Calculated properties

Formula  Space group  System  Functional  Remark  Surface energy per unit area [J/m^2]
TiIrCoAl  P4mm  (110) surface, film thickness 4.3 Å  PBEsol  -  2.04
Rb2PdSe2  Immm  (100) surface, 7.6 Å film  r2SCAN  -  0.66
Mn2Ag2AsS6  C2/m  (110) surface, film thickness 15.2 Å  PBEsol  not the ground state  0.43
Ag3Al  R-3m  (11-20) surface, film thickness 7.2 Å  r2SCAN  -  1.01